First-principles data

At the HSE level, Ba2Zn (I4/mmm) (remark: doubtful: it includes the strain energy of another functional's geometry) shows a formation enthalpy of -0.1 eV atom⁻¹.